Simulation summary

Y11Nb3O24 (P1, no. 1), (12-1) face, top layer O, then O, O and 5 O, from the bulk band edges by HSE06 hybrid DFT -> electron affinity 2.27 eV